DFT results

When neodymium dioxymonocyanamide (Nd2O2(CN2)) (P-3m1) (300 K) is calculated with DFT (r2SCAN), the median group velocity of heat-carrying phonons along the direction of lowest thermal conductivity is 2.4 km/s and the median phonon scattering time for heat-carrying modes in the direction of poorest heat conduction is 16 ps.

We ran DFT (r2SCAN) on layered LiRhO2 (R-3m) (at 300 K) and found that its median speed of the phonons responsible for heat conduction along the easiest heat-flow direction is 3.1 km/s and its median phonon lifetime (heat-carrying modes, κ_max direction) is 1.6 ps.

When Sn3Se2S2 (C2/m) (300 K) is calculated with r2SCAN+rVV10, the median speed of the phonons responsible for heat conduction along the easiest heat-flow direction is 1.7 km/s and the median phonon lifetime (heat-carrying modes, κ_max direction) is 6.3 ps.

When Ca2ZnSnO5 (Cmc21) (at 300 K) is calculated with DFT (r2SCAN), the median group velocity of heat-carrying phonons along the direction of lowest thermal conductivity is 2.0 km/s and the median phonon scattering time for heat-carrying modes in the direction of poorest heat conduction is 5.7 ps.